r2SCAN gives Zn2Sn2As3N (C2) (at 300 K) a lattice thermal conductivity along the a axis within a single 100 nm grain of 4.3 W m-1 K-1, a κ$_{L}$ along b in a single 100 nm grain of 4.7 W m-1 K-1 and a lattice thermal conductivity κ$_{L}$ of an individual 100 nm crystallite along the c axis of 4.5 W m-1 K-1.

r2SCAN+rVV10 gives Ba4TeSe3 (Pmmm) (at 300 K) a lattice thermal conductivity along the a axis within a single 100 nm grain of 3.3 W m-1 K-1, a κ$_{L}$ along b in a single 100 nm grain of 3.2 W m-1 K-1 and a lattice thermal conductivity κ$_{L}$ of an individual 100 nm crystallite along the c axis of 2.9 W m-1 K-1.

r2SCAN predicts that Ca$_{5}$SnS$_{6}$ (C2/m) (calculated at 300 K) has a lattice thermal conductivity along the a axis within a single 100 nm grain of 3.3 W m-1 K-1, a κ$_{L}$ along b in a single 100 nm grain of 3.0 W m-1 K-1 and a lattice thermal conductivity κ$_{L}$ of an individual 100 nm crystallite along the c axis of 3.3 W m-1 K-1.

r2SCAN gives olivine-type Mg$_{2}$SiSe$_{4}$ (calculated at 600 K) a lattice thermal conductivity along the a axis within a single 100 nm grain of 0.93 W m-1 K-1, a κ$_{L}$ along b in a single 100 nm grain of 1.2 W m-1 K-1 and a lattice thermal conductivity κ$_{L}$ of an individual 100 nm crystallite along the c axis of 1.6 W m-1 K-1.